Formula; Case; Functional; Remark; Result
amorphous In-Ga-O with In:Ga = 2:1; "In atom (bonded to 6 O; 3.40 Å from the defect) at an O vacancy holding one H (charge +1; as H on metal; the missing O was bonded to 2 In and 1 Ga; nearest metals In at 1.9 Å, Ga at 2.0 Å, In at 2.5 Å, In at 3.4 Å and In at 3.4 Å)"; LAK on r2SCAN geometries; "such values missed their lab check, which had only other elements; a learned potential made the glass"; ¹¹⁵In quadrupole coupling C_Q (eQV_zz/h) 122 MHz
amorphous In-Ga-Zn-O (In:Ga:Zn = 3:1:1); "In atom (bonded to 6 O; 3.45 Å from the defect) at an O vacancy (charge +2; the missing O was bonded to 3 In and 1 Zn; nearest metals In at 2.2 Å, In at 2.4 Å, Zn at 2.7 Å, In at 2.7 Å and Zn at 2.9 Å)"; LAK on r2SCAN geometries; "such values missed their lab check, which had only other elements; a learned potential made the glass"; ¹¹⁵In quadrupole coupling C_Q (eQV_zz/h) -119 MHz
amorphous In-Zn-O with In:Zn = 2:1; "In atom (bonded to 6 O; 4.00 Å from the defect) at an O vacancy (charge +2; the missing O was bonded to 3 In; nearest metals In at 2.0 Å, In at 2.5 Å, In at 3.4 Å, In at 3.5 Å and In at 3.7 Å)"; HSE06 on r2SCAN geometries; "such values missed their lab check, which had only other elements; a learned potential made the glass; the sign means little, as η is near 1"; ¹¹⁵In quadrupole coupling C_Q (eQV_zz/h) 180 MHz
amorphous In-Ga-O with In:Ga = 3:1; In atom (bonded to 6 O at 2.14 to 2.30 Å), undefected host, quenched structure no. 5; r2SCAN with semicore states; "such values missed their lab check, which had only other elements; a learned potential made the glass; the sign means little, as η is near 1"; ¹¹⁵In quadrupole coupling C_Q (eQV_zz/h) 192 MHz
amorphous In-Ga-Zn-O (In:Ga:Zn = 2:1:1); "In atom (bonded to 5 O; 3.91 Å from the defect) at an O vacancy holding two H (charge +2; as one H on metal and a hydroxyl; the missing O was bonded to 1 In, 2 Ga and 1 Zn; nearest metals Ga at 1.7 Å, Zn at 2.0 Å, In at 2.2 Å, Ga at 2.9 Å and In at 3.8 Å)"; LAK on r2SCAN geometries; "such values missed their lab check, which had only other elements; a learned potential made the glass"; ¹¹⁵In quadrupole coupling C_Q (eQV_zz/h) -207 MHz
amorphous In-Ga-Zn-O (In:Ga:Zn = 10:1:1); "In atom (bonded to 6 O; 3.85 Å from the defect) (the higher in coupling of 2 such) at an O vacancy (charge +2; the missing O was bonded to 2 In and 1 Zn; nearest metals Zn at 1.7 Å, In at 2.5 Å, In at 2.6 Å, In at 3.4 Å and In at 3.5 Å)"; DFT (r2SCAN); "such values missed their lab check, which had only other elements; a learned potential made the glass"; "¹¹⁵In quadrupole coupling C_Q (eQV_zz/h) 213 MHz; asymmetry η_Q of the quadrupole coupling tensor 0.70"
amorphous In-Ga-Zn oxide (In:Ga:Zn = 3:1:2); "In atom (bonded to 5 O and 1 H; to 5 O without the defect; 1.96 Å from the defect) at an O vacancy holding one H (charge -1; as H on metal; the missing O was bonded to 1 In and 2 Zn; nearest metals Zn at 1.8 Å, In at 1.9 Å, Zn at 1.9 Å, In at 3.1 Å and Ga at 3.5 Å)"; DFT (r2SCAN); "such values missed their lab check, which had only other elements; a learned potential made the glass; it may ionize in a larger cell; metals trap two of the electrons, and in HSE06 such forms are almost never as stable as charge +1"; "¹¹⁵In quadrupole coupling C_Q (eQV_zz/h) 128 MHz; asymmetry η_Q of the quadrupole coupling tensor 0.89"
amorphous InGaZnO4 of low density (5.24 g/cm³); "In atom (bonded to 5 O; 2.67 Å from the defect) at interstitial H (charge -1; as a hydroxyl; nearest metals Zn at 2.6 Å, In at 2.7 Å, Ga at 3.4 Å, Ga at 3.5 Å and Zn at 3.6 Å)"; HSE06 on r2SCAN geometries; "such values missed their lab check, which had only other elements; a learned potential made the glass; metals trap two of the electrons, and in HSE06 such forms are almost never as stable as charge +1; includes a lasting rearrangement of the glass"; ¹¹⁵In quadrupole coupling C_Q (eQV_zz/h) 292 MHz
amorphous In-Ga-Zn-O (In:Ga:Zn = 3:2:1); "In atom (bonded to 5 O; to 4 O without the defect; 3.40 Å from the defect) at an O vacancy holding one H (charge +1; as H on metal; the missing O was bonded to 2 In, 1 Ga and 1 Zn; nearest metals Ga at 1.8 Å, Zn at 2.1 Å, In at 2.2 Å, In at 2.5 Å and In at 3.4 Å)"; LAK on r2SCAN geometries; "such values missed their lab check, which had only other elements; a learned potential made the glass; the sign means little, as η is near 1"; ¹¹⁵In quadrupole coupling C_Q (eQV_zz/h) 310 MHz
amorphous In-Zn-O with In:Zn = 1:1; In atom (bonded to 6 O at 2.10 to 2.32 Å), undefected host, quenched structure no. 5; LAK on r2SCAN geometries; "such values missed their lab check, which had only other elements; a learned potential made the glass"; ¹¹⁵In quadrupole coupling C_Q (eQV_zz/h) 166 MHz
amorphous In-Zn oxide (In:Zn = 5:1); "In atom (bonded to 5 O; 2.83 Å from the defect) at an O vacancy holding one H (charge +1; as H on metal; the missing O was bonded to 3 In; nearest metals In at 1.9 Å, In at 2.0 Å, In at 2.1 Å, Zn at 3.5 Å and In at 3.5 Å)"; LAK on r2SCAN geometries; "such values missed their lab check, which had only other elements; a learned potential made the glass"; ¹¹⁵In quadrupole coupling C_Q (eQV_zz/h) -187 MHz
amorphous In-Ga-Zn-O (In:Ga:Zn = 2:1:3); "In atom (bonded to 5 O and 1 H; to 6 O without the defect; 2.25 Å from the defect) at an O vacancy holding one H (charge +1; as H on metal; the missing O was bonded to 2 In and 2 Zn; nearest metals Zn at 2.0 Å, In at 2.3 Å, In at 2.3 Å, Zn at 3.0 Å and Zn at 3.1 Å)"; HSE06 on r2SCAN geometries; "such values missed their lab check, which had only other elements; a learned potential made the glass"; ¹¹⁵In quadrupole coupling C_Q (eQV_zz/h) 274 MHz
amorphous In-Ga-O with In:Ga = 1:2; "In atom (bonded to 5 O; to 6 O without the defect; 2.30 Å from the defect) at an O vacancy with one H 2.7 Å away (charge -1; as H on metal; the missing O was bonded to 1 In and 2 Ga; the metals nearest to the vacant site are Ga at 0.8 Å, In at 2.3 Å, Ga at 2.8 Å, Ga at 3.2 Å and Ga at 3.5 Å)"; DFT (r2SCAN); "such values missed their lab check, which had only other elements; a learned potential made the glass; metals trap two of the electrons, and in HSE06 such forms are almost never as stable as charge +1; the sign means little, as η is near 1"; "¹¹⁵In quadrupole coupling C_Q (eQV_zz/h) -156 MHz; asymmetry η_Q of the quadrupole coupling tensor 0.99"
amorphous In-Ga-Zn oxide (In:Ga:Zn = 5:1:3); "In atom (bonded to 6 O; 3.94 Å from the defect) at an O vacancy (charge 0; the missing O was bonded to 2 In and 2 Zn; nearest metals Zn at 1.5 Å, In at 1.9 Å, In at 2.0 Å, Zn at 2.9 Å and Zn at 3.5 Å)"; LAK on r2SCAN geometries; "such values missed their lab check, which had only other elements; a learned potential made the glass; the structure isn't a minimum in HSE06"; ¹¹⁵In quadrupole coupling C_Q (eQV_zz/h) -148 MHz
amorphous form of In₂O₃; "In atom (bonded to 6 O; 3.50 Å from the defect) at interstitial H (charge -1; as H on metal; nearest metals In at 1.9 Å, In at 2.8 Å, In at 2.8 Å, In at 3.1 Å and In at 3.5 Å)"; DFT (r2SCAN); "such values missed their lab check, which had only other elements; a learned potential made the glass; usually not the lowest form at this charge"; "¹¹⁵In quadrupole coupling C_Q (eQV_zz/h) 129 MHz; asymmetry η_Q of the quadrupole coupling tensor 0.71"
amorphous In-Zn-O with In:Zn = 1:2; "In atom (bonded to 6 O; 3.99 Å from the defect) at an O vacancy holding one H (charge -1; as H on metal; the missing O was bonded to 3 In and 1 Zn; nearest metals In at 2.2 Å, In at 2.2 Å, Zn at 2.3 Å, In at 2.3 Å and In at 3.1 Å)"; LAK on r2SCAN geometries; "such values missed their lab check, which had only other elements; a learned potential made the glass; it may ionize in a larger cell; metals trap two of the electrons, and in HSE06 such forms are almost never as stable as charge +1"; ¹¹⁵In quadrupole coupling C_Q (eQV_zz/h) -171 MHz
amorphous In-Ga oxide (In:Ga = 1:1); In atom (bonded to 5 O at 2.10 to 2.30 Å), defect-free, quenched sample 5; r2SCAN with semicore states; "such values missed their lab check, which had only other elements; a learned potential made the glass"; ¹¹⁵In quadrupole coupling C_Q (eQV_zz/h) 182 MHz